Simulation summary

We ran LAK on r2SCAN geometries on an O atom (bonded to 3 In and 1 Ga; 3.65 Å from the defect) at an O vacancy with one H 3.7 Å away (charge -1; as H on metal; the missing O was bonded to 4 In; the metals nearest to the vacant site are Ga at 1.7 Å, In at 1.7 Å, In at 1.8 Å, In at 3.2 Å and Zn at 3.6 Å) in non-crystalline In–Ga–Zn oxide with [In]:[Ga]:[Zn] = 4:1:1 (remark: such values missed their lab check; a learned potential made the glass; it may ionize in a larger cell; metals trap two of the electrons, and in HSE06 such forms are almost never as stable as charge +1) and found that its NQCC C_Q for ¹⁷O is 2.37 MHz.
When an O atom (bonded to 1 In and 2 Ga; 3.01 Å from the defect) at an O vacancy (charge 0; the missing O was bonded to 2 Ga and 1 Zn; nearest metals Ga at 1.5 Å, Ga at 1.7 Å, Zn at 2.1 Å, Ga at 3.2 Å and In at 3.5 Å) in amorphous In-Ga-Zn oxide (In:Ga:Zn = 10:1:1) is calculated with r2SCAN (remark: such values missed their lab check; a learned potential made the glass; it may ionize in a larger cell), the NQCC C_Q for ¹⁷O is 6.85 MHz and the electric-field-gradient (EFG) asymmetry η is 0.22.
When an O atom (bonded to 2 Ga and 1 Zn; 2.49 Å from the defect) at an O vacancy (charge +2; the missing O was bonded to 2 Ga and 1 Zn; nearest metals Ga at 2.0 Å, Zn at 2.2 Å, Ga at 2.2 Å, Ga at 2.9 Å and Ga at 2.9 Å) in non-crystalline In–Ga–Zn oxide with [In]:[Ga]:[Zn] = 1:3:2 is calculated with r2SCAN (remark: such values missed their lab check; a learned potential made the glass; the sign means little, as η is near 1), the NQCC C_Q for ¹⁷O is 5.06 MHz and the electric-field-gradient (EFG) asymmetry η is 0.92.
We ran r2SCAN with semicore states on an O atom (bonded to 1 In, 2 Ga and 1 Zn at 1.87 to 2.28 Å) in amorphous In-Ga-Zn oxide (In:Ga:Zn = 1:3:6) (defect-free, quenched sample 6) (remark: such values missed their lab check; a learned potential made the glass) and found that its NQCC C_Q for ¹⁷O is -1.70 MHz.
When an O atom (bonded to 3 In; 3.83 Å from the defect) at an O vacancy holding one H (charge -1; as H on metal; the missing O was bonded to 2 In and 2 Zn; nearest metals Zn at 1.7 Å, In at 2.2 Å, Zn at 2.3 Å, In at 2.6 Å and Zn at 3.7 Å) in amorphous In-Ga-Zn oxide (In:Ga:Zn = 3:1:1) is calculated with r2SCAN (remark: such values missed their lab check; a learned potential made the glass; it may ionize in a larger cell; metals trap two of the electrons, and in HSE06 such forms are almost never as stable as charge +1), the NQCC C_Q for ¹⁷O is 5.39 MHz and the electric-field-gradient (EFG) asymmetry η is 0.44.
We ran r2SCAN on an O atom (bonded to 3 In; 3.28 Å from the defect) at an O vacancy with one H 2.2 Å away (charge -1; as H on metal; the missing O was bonded to 1 In, 1 Ga and 1 Zn; the metals nearest to the vacant site are In at 1.6 Å, Ga at 1.7 Å, Zn at 2.5 Å, Zn at 2.7 Å and Ga at 3.7 Å) in non-crystalline InGaZnO$_{4}$ (remark: such values missed their lab check; a learned potential made the glass; metals trap two of the electrons, and in HSE06 such forms are almost never as stable as charge +1) and found that its NQCC C_Q for ¹⁷O is 5.53 MHz and its electric-field-gradient (EFG) asymmetry η is 0.41.
When an O atom (bonded to 2 In and 2 Ga at 1.87 to 2.23 Å) in non-crystalline In–Ga–Zn oxide with [In]:[Ga]:[Zn] = 2:3:1 (pristine, quenched model 6) is calculated with r2SCAN with semicore states (remark: such values missed their lab check; a learned potential made the glass), the NQCC C_Q for ¹⁷O is 1.24 MHz.
When an O atom (bonded to 4 In; 2.43 Å from the defect) at an O vacancy (charge +2; the missing O was bonded to 3 In; nearest metals In at 2.3 Å, In at 2.3 Å, In at 2.6 Å, In at 3.0 Å and In at 3.5 Å) in amorphous In2O3 is calculated with HSE06 on r2SCAN geometries (remark: such values missed their lab check; a learned potential made the glass; includes a lasting rearrangement of the glass), the NQCC C_Q for ¹⁷O is -3.39 MHz.